First-principles data

Calculations on UMnSi3 (I4mm) with DFT-r2SCAN (remark: the magnetic order is undecided) yield a total magnetic moment per atom of 0.25 μB/atom.

Calculations on Rb3Lu2Br9 (P-3m1) with r2SCAN+rVV10 yield a total magnetic moment per atom of 0.00 μB/atom.

With r2SCAN+rVV10, we obtain for Tl2HfS3 (P2_1/m) a total magnetic moment per atom of 0.00 μB/atom.

Calculations on CsCrCl3 (Pm-3m) with DFT-PBE yield a total magnetic moment per atom of 0.80 μB/atom.

With DFT-PBE, we obtain for CsBaI3 (Pnma) a total magnetic moment per atom of 0.00 μB/atom.

Calculations on ScCuGe (P-6m2) with DFT-r2SCAN yield a total magnetic moment per atom of 0.00 μB/atom.

With vdW-DF-cx, we obtain for SnAs2S (Pmn21) a total magnetic moment per atom of 0.00 μB/atom.

Calculations on Be4In3Al5S16 (P-4) with DFT-r2SCAN yield a total magnetic moment per atom of 0.00 μB/atom.

With DFT-PBE, we obtain for Sr2MnRu3Ge4 (C2) a total magnetic moment per atom of 0.00 μB/atom.

Calculations on Ba2CoTaO6 (R-3m) with r2SCAN+U yield a total magnetic moment per atom of 0.00 μB/atom.

With DFT-PBE, we obtain for LaAl (Cmcm) a total magnetic moment per atom of 0.00 μB/atom.

With r2SCAN+rVV10, we obtain for RbMg2Mn2As3 (P4mm) a total magnetic moment per atom of 0.00 μB/atom.

With DFT-r2SCAN, we obtain for MgTiV2N4 (P-3m1) a total magnetic moment per atom of 0.00 μB/atom.

Calculations on MnCoSi2 (Pmn2_1) with DFT-PBE yield a total magnetic moment per atom of 0.00 μB/atom.

Calculations on vuorelainenite (MnV2O4) with DFT-r2SCAN (remark: the magnetic order is undecided) yield a total magnetic moment per atom of 0.43 μB/atom. As measured, it has a saturation moment per atom of 0.3 μB (spinel, 4.2 K).

Calculations on beta-TiBr3 (P6_3/mcm) with r2SCAN+rVV10 yield a total magnetic moment per atom of 0.00 μB/atom.